Computed values

Hf3S4Te2 [C2/m], -2% biaxial strain in the (100) plane
functional: rVV10
volume per atom: 26.4 Å^3/atom